Simulation summary

- ordered AlP0.2Sb0.8 [I-4]: PET-OMat-S+D3(BJ) (machine-learned potential) GH 32.00 GPa, aggregate Young's modulus Y (VRH) 81.53 GPa, second-order elastic constant C11 95.50 GPa, second-order elastic constant C12 38.41 GPa, second-order elastic constant C13 46.02 GPa, second-order elastic constant C33 88.76 GPa
- Ga2Al2In3P7 [Imm2]: PBE0 theoretical Eg 2.90 eV
- ordered Mg0.5Zn0.5S0.75Te0.25 [P3m1], 2 GPa: r²SCAN softest optical mode frequency at q = 0 (negative if unstable) 37.07 cm-1
- AlInSSe2 [Cc]: LDA harmonic average of the effective mass of holes over crystal directions 0.534 mₑ, mixing energy relative to Al2SSe2 and In2SSe2 in the Cc structure 4.342 meV per atom
- LiRhS2 [P-3m1]: WC E_f -0.87 eV/atom
- ordered Mg0.5Zn0.5Te [P-4m2]: MACE-MPA-0 (machine-learned potential) softest optical mode frequency at q = 0 (negative if unstable) 42.46 cm-1
- V2Ta [P-3m1]: SCAN (remark: doubtful: it includes the strain energy of another functional's geometry) E_f 0.05 eV/atom
- GePtS2Se2 [Imm2], on the lattice of SnPtS2Se2: r²SCAN avg. NN distance rNN 2.465 Å, ⟨dNN⟩ (Ge site, 6-fold coordination) 2.551 Å